## the gas-phase reaction Zr(NiPr2)4 → ZrH(NiPr2)3 + iPrN=CMe2
ωB97M(2)//PBE0-D3(BJ) results
remark: not checked against measurements
ΔH(298 K) of reaction: 133.7 kJ mol⁻¹

## the gas-phase reaction Si(CH3)3(N(CH3)2) + SiH3NHSiH3 → Si(CH3)3(N(SiH3)2) + HN(CH3)2, second reactant: a molecular model of an imide bridge; surface modeled: silicon nitride
CCSD(T)//ωB97X-D3(BJ) results
remark: not checked against measurements
molar reaction enthalpy ΔrH at T = 298 K: -17.8 kJ mol⁻¹

## gas-phase silylation reaction NbBr5 + SiH4 → Nb(SiH3)Br4 + HBr
CCSD(T)//ωB97X-D3(BJ) results
remark: not checked against measurements
molar reaction enthalpy ΔrH at T = 298 K: 86.5 kJ mol⁻¹

## gas-phase reaction SiCl3CH2CHCH2 → CH2CHCH2Cl + SiCl2
ωB97M(2)//PBE0-D3(BJ) results
remark: not checked against measurements
enthalpy change for the reaction at 298 K: 307.8 kJ mol⁻¹

## gas-phase reaction Ba(Me-amd)2 + H2O → Ba(OH)(Me-amd) + HMe-amd, Me-amd: N,N'-dimethylacetamidinato
ωB97M-V//PBE0-D3(BJ) results
remark: not checked against measurements
ΔH(298 K) of reaction: 11.6 kJ mol⁻¹
ΔG (298 K, 1 bar): 1 kJ mol⁻¹
ΔG (500 K, 1 bar): -8 kJ mol⁻¹
ΔG (700 K, 1 bar): -18 kJ mol⁻¹

## gas-phase reaction Al(N(CH3)2)2(MeCp) → Al(N(CH3)2)(CH3N)(MeCp) + CH3
PBE0-D3(BJ) results
remark: not checked against measurements
enthalpy change for the reaction at 298 K: 335.2 kJ mol⁻¹
entropy change on reaction at a temperature of 298 K and a pressure of 1 bar: 180 J/(mol K)

## gas-phase reaction Rh(acac)(cod) → Rh(cyclo[CH2CH2CHCHCH2CHCHCH])(acac) + H, acac: acetylacetonate, cod: 1,5-cyclooctadiene
r2SCAN+rVV10//PBE0-D3(BJ) results
remark: not checked against measurements
enthalpy change for the reaction at 298 K: 350.7 kJ mol⁻¹

## gas-phase reaction PH2Et → PH + C2H6
r2SCAN-D4//PBE0-D3(BJ) results
remark: not checked against measurements
ΔH(298 K) of reaction: 185.1 kJ mol⁻¹

## gas-phase reaction WCl5 + HF → WFCl4 + HCl
ωB97M-V//PBE0-D3(BJ) results
remark: spin-orbit coupling is treated only roughly
ΔH(298 K) of reaction: -20.6 kJ mol⁻¹
ΔG (298 K, 1 bar): -23 kJ mol⁻¹
ΔG (500 K, 1 bar): -26 kJ mol⁻¹
ΔG (700 K, 1 bar): -29 kJ mol⁻¹

## gas-phase abstraction Ir(EtCp)(cod) + H → Ir(cyclo[CH2CH2CHCHCH2CHCHCH])(EtCp) + H2, cod: 1,5-cyclooctadiene
PW6B95-D3(BJ)//ωB97X-D3(BJ) results
remark: the same calculation in ωB97M-V missed its lab check on transition metals' reaction enthalpies
molar reaction enthalpy ΔrH at T = 298 K: -56.2 kJ mol⁻¹

## gas-phase reaction RuO4 + SiCl(OSiH3)3 → RuO3(OSi(OSiH3)3)Cl, second reactant: a molecular model of a chloride; surface modeled: silica
PW6B95-D3(BJ)//ωB97X-D3(BJ) results
remark: not checked against measurements; a species has a lower, rearranged form
molar reaction enthalpy ΔrH at T = 298 K: 76.1 kJ mol⁻¹

## gas-phase reaction ZnMe2 + H2O → ZnMe(OH) + CH4
CCSD(T)//PBE0-D3(BJ) results
remark: not checked against measurements
ΔH(298 K) of reaction: -61.3 kJ mol⁻¹

## gas-phase reaction Al(CH3CH(CH2)CH3)Br2 → Al(CH3)Br2 + CH3CHCH2
r2SCAN-D4//PBE0-D3(BJ) results
remark: not checked against measurements
enthalpy change for the reaction at 298 K: 79.9 kJ mol⁻¹

## gas-phase abstraction Mo(N(CH3)2)4 + OH → Mo(CH3NCH2)(N(CH3)2)3 + H2O
PW6B95-D3(BJ)//ωB97X-D3(BJ) results
remark: the same calculation in ωB97M-V missed its lab check on transition metals' reaction enthalpies
molar reaction enthalpy ΔrH at T = 298 K: -198.8 kJ mol⁻¹

## gas-phase abstraction MoH2Cp2 + OH → MoHCp2 + H2O
r2SCAN-D4//ωB97X-D3(BJ) results
remark: the same calculation in ωB97M-V missed its lab check on transition metals' reaction enthalpies
molar reaction enthalpy ΔrH at T = 298 K: -197.9 kJ mol⁻¹

## gas-phase ligand exchange Al(N(CH3)2)3 + BH3 → AlH(N(CH3)2)2 + BH2N(CH3)2
PBE0-D3(BJ)//ωB97X-D3(BJ) results
remark: not checked against measurements
molar reaction enthalpy ΔrH at T = 298 K: -97.4 kJ mol⁻¹

## gas-phase reaction TiCl3(NHEt) → TiHCl3 + HN=CHMe
ωB97M-V//PBE0-D3(BJ) results
remark: not checked against measurements
ΔH(298 K) of reaction: 211.2 kJ mol⁻¹
ΔG (298 K, 1 bar): 164 kJ mol⁻¹
ΔG (500 K, 1 bar): 129 kJ mol⁻¹
ΔG (700 K, 1 bar): 95 kJ mol⁻¹

## gas-phase reaction InCl2(OtBu) → InCl2(OH) + Me2C=CH2
ωB97M-V//PBE0-D3(BJ) results
remark: not checked against measurements
ΔH(298 K) of reaction: 64.2 kJ mol⁻¹
ΔG (298 K, 1 bar): 8 kJ mol⁻¹
ΔG (500 K, 1 bar): -32 kJ mol⁻¹
ΔG (700 K, 1 bar): -73 kJ mol⁻¹

## vapor-phase conversion of YCl3 and SiH3 into YCl2 and SiH3Cl by an abstraction mechanism
PBE0-D3(BJ)//ωB97X-D3(BJ) results
remark: the same calculation in ωB97M-V missed its lab check on transition metals' reaction enthalpies
molar reaction enthalpy ΔrH at T = 298 K: 58.6 kJ mol⁻¹

## gas-phase reaction CrO2Cl2 + NH3 → CrO2Cl(NH2) + HCl
PBE0-D3(BJ) results
remark: not checked against measurements
ΔH(298 K) of reaction: 20.9 kJ mol⁻¹
reaction entropy at a temperature of 298 K and a pressure of 1 bar: -2 J/(mol K)

## gas-phase reaction PtCl2(CO)2 → PtCl2(CO) + CO
r2SCAN+rVV10//PBE0-D3(BJ) results
remark: not checked against measurements
enthalpy change for the reaction at 298 K: 188.6 kJ mol⁻¹

## the gas-phase ligand exchange MoO2Br2 + AlCl3 → MoO2BrCl + AlBrCl2
ωB97M-V//ωB97X-D3(BJ) results
remark: not checked against measurements
molar reaction enthalpy ΔrH at T = 298 K: 5.6 kJ mol⁻¹
Gibbs free energy of reaction at 100 °C and 1 bar: -0.3 kJ mol⁻¹
Gibbs free energy of reaction at 200 °C and 1 bar: -2.0 kJ mol⁻¹
Gibbs free energy of reaction at 300 °C and 1 bar: -3.6 kJ mol⁻¹
Gibbs free energy of reaction at 400 °C and 1 bar: -5.2 kJ mol⁻¹

## gas-phase reaction TeH(iPr) → Te + C3H8
ωB97M-V//PBE0-D3(BJ) results
remark: not checked against measurements; spin-orbit coupling is treated only roughly
ΔH(298 K) of reaction: 65.2 kJ mol⁻¹
ΔG (298 K, 1 bar): 33 kJ mol⁻¹
ΔG (500 K, 1 bar): 12 kJ mol⁻¹
ΔG (700 K, 1 bar): -9 kJ mol⁻¹

## gas-phase reaction Sc(MeCp)3 + HF → Sc(MeCp)2F + MeCpH
r2SCAN-D4//PBE0-D3(BJ) results
remark: not checked against measurements
ΔH(298 K) of reaction: -114.7 kJ mol⁻¹

## gas-phase reaction AlCl3 + NH3 → AlCl2(NH2) + HCl
r2SCAN-D4//PBE0-D3(BJ) results
remark: not checked against measurements
ΔH(298 K) of reaction: 51.7 kJ mol⁻¹

## gas-phase reaction RhCp(CO)2 → Rh(CO)2 + Cp
r2SCAN+rVV10//PBE0-D3(BJ) results
remark: not checked against measurements
enthalpy change for the reaction at 298 K: 372.1 kJ mol⁻¹

## gas-phase silylation reaction HfCl4 + SiH2Cl2 → Hf(SiHCl2)Cl3 + HCl
r2SCAN-D4//ωB97X-D3(BJ) results
remark: not checked against measurements
molar reaction enthalpy ΔrH at T = 298 K: 197.8 kJ mol⁻¹

## metathesis reaction IrCl3 + BH3 → IrHCl2 + BH2Cl in the gas phase
CCSD(T)//ωB97X-D3(BJ) results
remark: not checked against measurements; a large T1 diagnostic; strong spin-orbit coupling is left out
molar reaction enthalpy ΔrH at T = 298 K: -120.7 kJ mol⁻¹

## gas-phase reaction Al(N(CH3)2)Cl2 → Al(N(CH3)2)Cl + Cl
PBE0-D3(BJ) results
remark: not checked against measurements
enthalpy change for the reaction at 298 K: 482.5 kJ mol⁻¹
entropy change on reaction at a temperature of 298 K and a pressure of 1 bar: 141 J/(mol K)

## gas-phase reaction Te(tBu)2 + HF → Te(tBu)F + isobutane
CCSD(T)//PBE0-D3(BJ) results
remark: not checked against measurements
ΔH(298 K) of reaction: 14.2 kJ mol⁻¹

## gas-phase oxidative addition of CH4 to Pt(CH3)2 to form PtH(CH3)3
PBE0-D3(BJ)//ωB97X-D3(BJ) results
remark: the same calculation in ωB97M-V missed its lab check on transition metals' reaction enthalpies; a species has a lower, rearranged form
molar reaction enthalpy ΔrH at T = 298 K: 87.6 kJ mol⁻¹

## gas-phase reaction Sn(NMe2)4 + HF → SnF(NMe2)3 + HNMe2
ωB97M(2)//PBE0-D3(BJ) results
remark: not checked against measurements
ΔH(298 K) of reaction: -63.8 kJ mol⁻¹